r2SCAN+U predicts that monoclinic magnesium dimolybdate (space group C2/c) has a magnetic moment of 0.00 μB per atom.

HSE06 gives rhombohedral Pb$_2$Ge$_3$Te$_5$ (space group R3m) a calculated least direct gap of 1.13 eV.

r2SCAN gives trigonal ordered Hf$_{0.25}$Zr$_{0.75}$N (space group P-3m1) a magnetic moment of 0.00 μB per atom.

HSEsol predicts that tetragonal MnCrVO$_6$ (manganese chromium vanadium oxide) (space group P-42$_1$m) has a largest atomic moment of 2.47 μB, a magnetisation of 0.00 T and a lead of parallel spins over the best other order of -20 meV per magnetic atom.